Simulation summary

SrH2S2, isolated sheet, parallel-stacked bilayer, H on top of S; HSE12s; VBM depth below vacuum 6.0 eV